First-principles data

* polar Pca2₁ Hf₀.₅Zr₀.₅O₂ containing Al on 6.25% of cation sites together with compensating O-site vacancies on 1.56% of O sites, (111) film, +1% biaxial strain, Hf₁₅Zr₁₅Al₂O₆₃ SQS cell, homogeneous polarization switching via Pbcm with O crossing the cation planes: r2SCAN+rVV10 transition-state cell volume normalized per cation site 33.00 Å^3, theoretical band-gap energy (at the transition state) 3.78 eV
* gas-phase reaction MnF3 → MnF2 + F: a collision-limit estimate on CCSD(T)//PBE0-D3(BJ) (remark: not checked against measurements) upper-bound log10 k(p→∞) at 200 °C, with k in s⁻¹ -16.5, upper-bound log10 k(p→∞) at 300 °C, with k in s⁻¹ -10.9, upper-bound log10 k(p→∞) at 400 °C, with k in s⁻¹ -6.9
* electron-impact fragmentation of InF(NH₂)₂ gas into the positive ion InF(NH₂)⁺ and the negative ion NH₂⁻: ωB97M-V//ωB97X-D3(BJ) (remark: not checked against measurements) thermodynamic energy threshold E_thr at 0 K 10.06 eV
* the gas-phase ion-pair formation e⁻ + ReO3Me → ReO3⁻ + CH3⁺ + e⁻: B2GP-PLYP-D3(BJ)//ωB97X-D3(BJ) (remark: not checked against measurements) thermodynamic energy threshold E_thr at 0 K 9.93 eV
* gaseous AlH(CH3O)(CH3): ωB97X-D3(BJ) dipole moment μ 0.31 D
* interstitial C at the coincidence interface of C54 TiSi2(001) with Si-terminated 3C-SiC(111), one solute per 0.59 nm² of interface, 3:7 surface-cell match, rotation angle 10.7°, SiC under 1.6% and 1% in-plane strain, a shortest, c longest: r²SCAN (remark: not checked against measurements; an idealized interface, with no sites tried inside the SiC; includes a transfer of charge that parted faces wouldn't have) bulk-to-free-surface segregation energy of an interstitial solute, bulk TiSi₂ to SiC fracture surface (negative ⇒ segregation favoured) -1.00 eV
* ZrF₄ bulk in C2/c, etch reaction ZrF4(s) + 2 HCl(g) → ZrF2Cl2(g) + 2 HF(g): RPBE//r2SCAN+rVV10 (remark: only r2SCAN+rVV10 has a lab check's verdict) overall reaction energy, normalized per atom removed 0.85 eV
* bare Ag(111), ordered monolayer of the thiol C2H6S (R-SH → RS* + ½ H2, R = ethyl), 4.63 molecules per nm², 1 per cell: optB88-vdW on rev-vdW-DF2 geometries (remark: not checked against measurements; noisy by about 0.05 eV) WF of the uncoated surface 4.77 eV
* B20 PtAl in P213, r2SCAN structure: HSE06 + Boltzmann transport with a constant mean free path (remark: not checked against measurements) Δρ⊥/ρ0 (orbital, averaged over three axes, Bλ = 100 T·nm) 1.5 %, Δρ⊥/ρ0 (orbital, averaged over three axes, Bλ = 1000 T·nm) 73 %, longitudinal orbital magnetoresistance Δρ/ρ at Bℓ = 100 T nm, averaged over three axes 0.37 %, longitudinal orbital magnetoresistance Δρ/ρ at Bℓ = 1000 T nm, averaged over three axes 11 %
* amorphous In-Ga-Zn oxide (In:Ga:Zn = 10:1:1), In atom (neighbours O at 2.08, 2.10, 2.19, 2.19 and 2.20 Å; nearest metal Ga at 3.08 Å; 1.92 Å from the defect) at an O vacancy (charge +2; the missing O was bonded to 3 In; nearest metals In at 1.9 Å, In at 2.2 Å, In at 2.6 Å, In at 3.5 Å and In at 3.7 Å): r²SCAN (remark: such values missed their lab check, which had only other elements; a learned potential made the glass; the structure isn't a minimum in HSE06; includes a lasting rearrangement of the glass) ¹¹⁵In quadrupolar coupling constant C_Q -285 MHz, asymmetry ηQ of the quadrupole coupling tensor 0.61
* near-interfacial regular Si-O bond in model 2 of the amorphous SiO₂/InGaZnO₄ stack, both layers being amorphous, 2.1 Å into the amorphous SiO2 from interface 1, total charge 0, reaction: Si-O + NH3 → Si-NH2 + H-O: HSE (remark: one path at one site in one model; may include a change elsewhere in the stack; not checked against measurements) forward reaction barrier 1.86 eV, reverse activation energy 1.24 eV, reaction energy ΔEr (EFS − EIS) 0.62 eV
* AlH₃(N(CH₃)₃) on the (111) surface of copper: optB88-vdW//rev-vdW-DF2 (remark: the same calculation in rev-vdW-DF2 missed its lab check on binding energies) ΔG of adsorption at 200 °C and a pressure of 10 Pa, harmonic adsorbate model -0.24 eV, ΔG of adsorption at 300 °C and a pressure of 10 Pa, harmonic adsorbate model 0.02 eV, ΔG of adsorption at 400 °C and a pressure of 10 Pa, harmonic adsorbate model 0.27 eV
* Sc(CH₃C(O)CHC(CH₂)O) adsorbate on the Al₃Sc(111) slab with a terminating layer of Al and Sc: rev-vdW-DF2 sum of net atomic Bader charges over the adsorbate 0.06 e, ΔΦ (after minus before adsorption) at one adsorbate per 1.16 nm² -0.82 eV, highest harmonic wavenumber of the adsorbate 3100 1/cm
* CoSi₂(111) without adsorbates, its outer trilayer consisting of one Co plane between two Si planes, surface Si atom (bonded to 3 Co and 3 Si, and to N of the adsorbate; 0.1 Å below the adsorbate-free surface's top heavy atom) beside intact adsorbed pyridine, at a coverage of 0.91/nm²: r2SCAN on r2SCAN+rVV10 geometries Bader charge on Si in the ground state 0.89 e, Bader charge on core-ionised Si, counting the hole's positive charge 0.07 e
* hydroxylated alpha-phase Al₂O₃ (0001) with 15.3 × 10¹⁴ bridging OH groups per cm², surface O atom (bonded to H and 2 Al, and to Ge of the adsorbate; donating 2 H bonds to O; 0.1 Å above the adsorbate-free surface's top heavy atom) beside intact adsorbed GeCl2, at a coverage of 0.73/nm²: r2SCAN ΔSCF on r2SCAN+rVV10 geometries (remark: its lab check passed, but had no case like this) EB(O 1s) (adsorbate-free surface E_vac = 0, calibrated to one experimental line) 536.20 eV, oxygen 1s core-electron binding energy shift (ΔCEBE) from the same level in the substrate 1.96 eV, O 1s BE shift from the substrate line (initial-state part only) 1.89 eV, final-state contribution to the O 1s core-level shift relative to the substrate peak 0.07 eV
* ZrHF⁻(g) → ZrF⁻(g) + H(g): ωB97M-V//ωB97X-D3(BJ) (remark: not checked against measurements) ΔE_diss(0 K) 3.00 eV
* gaseous bismuth trichloride (BiCl3), Cl atom (bonded to Bi; one of 3 alike), single molecule in vacuum: HSE06 ΔSCF on r2SCAN+rVV10 geometries (remark: its lab check passed, but lacked some of these elements) chlorine 2p3/2 ionisation energy referred to the vacuum level and calibrated against one measured line 205.37 eV, EB(Cl 2p3/2) − EB(Cl 2p3/2, Cl bonded to H in HCl gas) -2.02 eV
* gaseous InMe3(NCMe), name: (acetonitrile)trimethylindium: binary-encounter-Bethe (BEB) theory on Hartree-Fock orbitals with an ωB97M-V threshold (remark: not checked against measurements) total EI cross section (70 eV) 20.1 Å², total EI cross section (100 eV) 19.6 Å², total EI cross section (200 eV) 15.6 Å², total EI cross section (500 eV) 9.29 Å², total EI cross section (1000 eV) 5.67 Å²
* β-silicon carbide, Fᵢ defect, +1 charge state, 1 × 10²⁰ defects per cm³, at 300 K within the relaxation time approximation, excluding scattering by free carriers: PBEsol (partly with r2SCAN force constants) + T-matrix and Boltzmann transport (remark: the same calculation in r2SCAN missed its lab check on dopants that give free carriers; the defect's scattering is probably a little low; may not be converged in the phonon mesh; from a small supercell, whose images affect the defect strongly; rough, as an atom is too loosely held to be harmonic) frequency below which phonons contribute 50% of κL 4.0 THz, Λph at 50% cumulative κph 710 nm
* free pair of neutral fluorine and zinc atoms, minimum-energy electronic state among those found: scalar-relativistic r2SCAN E(HOMO) at a distance of 1 Å -3.51 eV, E(HOMO) at a distance of 1.1 Å -4.27 eV, E(HOMO) at a distance of 1.2 Å -4.78 eV, E(HOMO) at a distance of 1.3 Å -5.16 eV, E(HOMO) at a distance of 1.4 Å -5.46 eV, E(HOMO) at a distance of 1.5 Å -5.72 eV
* zinc-blende Si₀.₅Ge₀.₅, Siᵢ defect, an ordered alloy, charge -1, spin 1/2, about C1 symmetry, nucleus: Si with 3 Ge at 2.34 to 2.56 Å and 1 Si at 2.46 Å, part of the defect, 2.55 Å from the atom with the most spin: HSE (remark: the state is in doubt; probably depends on the cell's size) N↑ − N↓ in the atom's Voronoi cell 0.150 electrons, PAW-sphere s spin population of the atom 0.003 electrons, p-projected spin magnetization within the atom's PAW sphere 0.057 electrons, d-orbital spin population in the atom's PAW sphere 0.001 electrons
* Si₃N₄ (silicon nitride) in P6₃/m, cleavage along the (0001) plane, structure type: β-Si₃N₄, interlayer distance at cut: 1.45 Å, termination: Si + N on each side: HSE06 on r2SCAN geometries (remark: not checked against measurements; may depend on the slab's thickness) ideal work of separation to form two surfaces relaxed with (1×1) periodicity 5.48 J/m2
* CH₃C(CH₂)(CH₃)N on Mo(321): RPBE//rev-vdW-DF2 (remark: the same calculation in rev-vdW-DF2 missed its lab check) formation energy (gas-phase references: CH₄, NH₃, H₂) 2.98 eV
* gas-phase dissociation AlMe(iBu)⁻ → AlMe + iBu⁻: ωB97M-V//ωB97X-D3(BJ) (remark: not checked against measurements) ΔE_diss(0 K) 2.55 eV